| Formula | Symmetry | Functional | Shear modulus [GPa] | Young's modulus [GPa] | Poisson ratio | Density [g/cm³] | Hydrostatic bulk modulus [GPa] | Universal anisotropy index |
|---|---|---|---|---|---|---|---|---|
| monoclinic NaVO2F2 | P21, monoclinic | r²SCAN | 22.3 | 58.2 | 0.30 | 3.15 | 47.4 | 3.1 |